Simulation summary

When low-density amorphous InGaZnO4 (4.75 g/cm³) with an O vacancy (168-atom cell, configuration 6) is calculated with hybrid DFT (HSE06) (remark: a learned potential made the glass; not checked against measurements; the RPA puts such levels lower in energy), the +2/0 transition level depth below the conduction band edge, from the global-minimum site of each charge state is 0.15 eV.